DFT results

## zero-bias junction of w-Zn$_{0.67}$Mg$_{0.33}$O(0001) with Al-terminated RuAl(001) on both sides, 8 cation layers thick, ordered alloy with zigzag minority-cation chains, CsCl-type RuAl strained to match the film, abrupt interfaces, single domain
r²SCAN+rVV10 results
remark: not checked against measurements; the electrode is strained by up to 5.9%; sensitive to the k-mesh; carriers spilled into the film in r2SCAN+rVV10, so barriers and fields reflect a pinned band edge, not the interface
out-of-plane electric field in the film (negative when opposite to the polarization): -1.8 MV/cm

## bare (010) surface of NiSi (space group Pnma, b < a and b < c), Ti atom (in I2Ti; bonded to 2 I, and to 3 Si and 3 Ni of the surface) of reacted TiI4 (split into I2Ti (on Ni and Si), I (on Si) and I (on Ni)), adsorption density 0.89 nm⁻²
r²SCAN+rVV10 results
remark: the thin slab distorts; the surface is metastable, as it has a lower form; other products may be lower
shortest Ti–I bond: 2.68 Å
longest Ti–I bond length: 2.78 Å
distance from Ti to the nearest surface Si atom: 2.41 Å
d$_{max}$(Ti–Si_surf): 2.82 Å
distance from Ti to the nearest surface Ni atom: 2.77 Å
d$_{max}$(Ti–Ni_surf): 2.98 Å

## amorphous indium-zinc oxide (1:2 In:Zn), Zn atom (bonded to 4 O; 3.95 Å from the defect) at an O vacancy with one H 2.9 Å away (charge -1; as H on metal; the missing O was bonded to 4 Zn; the metals nearest to the vacant site are Zn at 1.5 Å, Zn at 1.6 Å, Zn at 1.8 Å, Zn at 2.3 Å and Zn at 3.2 Å)
r²SCAN results
remark: not checked against measurements; a learned potential made the glass; it may ionize in a larger cell; metals trap two of the electrons, and in HSE06 such forms are almost never as stable as charge +1; without the cell's charged background, about 0.2 eV higher per unit of positive charge; with the core hole its sign may differ
initial-state Zn 1s binding energy relative to the average for zinc in the defect-free film: 0.50 eV
change in the atom's initial-state Zn 1s binding energy on introducing the defect: 0.04 eV

## amorphous indium-zinc oxide (5:1 In:Zn), O atom (neighbours In at 2.10 Å (which has 5 O), In at 2.11 Å (6 O), In at 2.14 Å (5 O), In at 2.34 Å (6 O); 2.11 Å from the defect) at an O vacancy (charge +2; the missing O was bonded to 4 In; nearest metals In at 2.1 Å, In at 2.4 Å, In at 2.6 Å, In at 3.1 Å and In at 3.1 Å)
r²SCAN with a full core hole results
remark: such values missed their lab check; a learned potential made the glass
shift in the O K-edge absorption threshold with respect to the same atom without the defect: 0.33 eV
E$_{centroid}$(with defect) − E$_{centroid}$(without defect) for the same atom's O K-edge absorption: 0.03 eV

## amorphous Ga-Zn oxide (Ga:Zn = 1:1), O atom (bonded to 2 Ga and 1 Zn; 2.61 Å from the defect) at an O vacancy holding one H (charge +1; as H on metal; the missing O was bonded to 2 Ga and 1 Zn; nearest metals Ga at 1.6 Å, Ga at 2.0 Å, Zn at 2.5 Å, Zn at 3.1 Å and Zn at 3.3 Å)
HSE06 on r²SCAN geometries results
remark: such values missed their lab check; a learned potential made the glass; the sign means little, as η is near 1
¹⁷O QCC (C_Q): 5.04 MHz

## oxygen monovacancy in the near-interface region of nitrogen-incorporated SiO$_{2}$ on the 4H-SiC polar faces, 5.4 Å inside amorphous SiO$_{2}$ from interface 2 between nitrided SiO$_{2}$ and the (000$\bar{1}$) C face of 4H-SiC, 2-fold Si-coordinated site
r²SCAN results
remark: one site in one model; shallow levels aren't counted; the carrier is trapped on other atoms nearby; its rebonding leaves an atom further out short of a bond
thermodynamically stable charge state with E$_{F}$ at the 4H-SiC valence band maximum: 1 e

## SiO2 on relaxed Si0.25Ge0.75(001), O atom (bonded to 2 Si at 1.62 Å with an angle of 124°; 3.3 Å from the defect's centre; 2.2 Å into the amorphous SiO2 from the interface) at a Ge dangling bond (backed by two Si and one Ge) with added F (charge 0; 0.6 Å into the Si0.25Ge0.75 from the interface) in a stack
HSE06 ΔSCF results
remark: atoms' shifts narrowly missed their lab check; one small model of the interface; the alloy is an ordered stand-in
O 1s core-level shift with respect to the mean binding energy in the interior of a-SiO$_{2}$ without the defect: -0.55 eV

## the second transition state in the aqueous cleavage of the Si-O bond of Si(OH)F2-OSiH3 (a cluster model of SiO2) by OH⁻, 2 further explicit waters, etchant at 1 mol/L, associative path; at this point: Si-O breaks
ωB97M-V/SMD//B3LYP-D4 results
Wiberg bond index (WBI) for the Si-O bond to the departing group: 0.14
intrinsic atomic orbital (IAO) charge on the Si center: 2.02 e
charge of the departing O atom in the intrinsic atomic orbital basis: -1.05 e